| Crystal | Space group | Theory | Calculated Eg (direct) [eV] |
|---|---|---|---|
| LaNiInRuO6 | R3, no. 146 | r2SCAN+U | 0.37 |
| SrY2NiO5 | Pnma, no. 62 | r2SCAN+U | 2.33 |